DFT results

adsorbate-free Rh (111) facet, C atom (bonded to H and 2 C, and to Rh of the surface; one of 3 alike) of intact adsorbed pyridine, coverage 1.01 per nm² | r²SCAN ΔSCF on r²SCAN+rVV10 geometries (remark: not checked against measurements) | core-level C 1s binding-energy shift (relative to C bonded to H and 2 C in gaseous pyridine, a mean over 3 such atoms, after adding the adsorbate-free surface's work function): -1.51 eV | initial-state part of the C 1s shift (relative to C bonded to H and 2 C in gaseous pyridine, a mean over 3 such atoms, after adding the adsorbate-free surface's work function): 1.46 eV | final-state (screening) part of the C 1s shift (relative to C bonded to H and 2 C in gaseous pyridine, a mean over 3 such atoms, after adding the adsorbate-free surface's work function): -2.97 eV
amorphous HfO2 with 6.7 OH per nm², C atom (in a molecule with no bond to the surface; bonded to 2 H and 2 C; one of 2 alike) of intact adsorbed Ru(EtCp)2, coverage 0.84 per nm² | r²SCAN ΔSCF on r²SCAN+rVV10 geometries (remark: not checked against measurements; one small patch, and a learned potential made the glass) | core-level C 1s binding-energy shift (relative to C bonded to 2 H and 2 C in gaseous Ru(EtCp)2): -0.74 eV | initial-state part of the C 1s shift (relative to C bonded to 2 H and 2 C in gaseous Ru(EtCp)2): 0.06 eV | final-state (screening) part of the C 1s shift (relative to C bonded to 2 H and 2 C in gaseous Ru(EtCp)2): -0.80 eV
clean β-Si₃N₄(0001) surface, C atom (bonded to 3 H and Si; one of 3 alike) of intact adsorbed SiMe4, coverage 0.67 per nm² | r²SCAN ΔSCF on r²SCAN+rVV10 geometries (remark: not checked against measurements; the surface is metastable, as it has a lower form; at best metastable, as a reacted form is lower) | core-level C 1s binding-energy shift (relative to C bonded to 3 H and Si in gaseous SiMe4): 0.45 eV | initial-state part of the C 1s shift (relative to C bonded to 3 H and Si in gaseous SiMe4): 1.38 eV | final-state (screening) part of the C 1s shift (relative to C bonded to 3 H and Si in gaseous SiMe4): -0.93 eV
bare Ru(0001), C atom (bonded to 2 H and 2 C; one of 2 alike) of intact adsorbed BuNH2, coverage 0.99 per nm² | PBEsol ΔSCF on r²SCAN+rVV10 geometries (remark: not checked against measurements) | core-level C 1s binding-energy shift (relative to C bonded to 2 H and 2 C in gaseous BuNH2, a mean over 2 such atoms, after adding the adsorbate-free surface's work function): -0.66 eV